Formula, Case, Functional, Remark, Mean surface M–(μ_2-Cl) bond distance [Å], Average q_Bader of surface Cl bound to 2 cations [e], Mean surface M–(μ_2-O) bond distance [Å], Average q_Bader of surface O bound to 2 cations [e], Mean surface M–(μ_3-O) bond distance [Å], Average q_Bader of surface O bound to 3 cations [e]
M-phase (P21/c) Hf0.5Zr0.5O2 (111) film with 5 layers of metal ions and vacuum on both sides, "Hf and Zr in alternate planes, with 1 × (O replaced by 2 Cl) on each face per 49 Å² cell", r²SCAN+rVV10, not checked against measurements, 2.65, -0.68, 1.97, -1.23, 2.15, -1.32
(001)-oriented freestanding β-Ga2O3 (C2/m) film 6 cation layers thick, "indexed on a 12.2 × 3.0 × 5.8 Å cell, 2×1 cell, with 1 × (O replaced by 2 Cl) on each face per 37 Å² cell", r²SCAN+rVV10, not checked against measurements, 2.38, -0.58, 1.81, -1.23, 1.89, -1.27